First-principles data

Task: estimate the r²SCAN result for an O atom (bonded to 1 In, 1 Ga and 1 Zn; 3.19 Å from the defect) at an O vacancy holding one H (charge -1; as H on metal; the missing O was bonded to 2 In and 2 Zn; nearest metals In at 2.0 Å, Zn at 2.0 Å, In at 2.5 Å, Zn at 2.8 Å and Ga at 3.6 Å) in a-InGaZnO4 (remark: not checked against measurements; a learned potential made the glass; it may ionize in a larger cell; metals trap two of the electrons, and in HSE06 such forms are almost never as stable as charge +1; without the cell's charged background, about 0.2 eV higher per unit of positive charge; with the core hole its sign may differ).
Answer: initial-state O 1s core-level shift (CLS) from the mean O binding energy in the defect-free film -0.51 eV and initial-state chemical shift of the O 1s XPS binding energy from the same atom's defect-free value 0.22 eV